Simulation summary

Compound; Space group; Method; Remark; Mixing energy relative to Si₂GeO₆ and GeC₂O₆ in the C222 structure [meV atom⁻¹]
monoclinic SiGeCO₆; P2; revPBE+D3(BJ); doubtful: it includes the strain energy of another functional's geometry; -26.95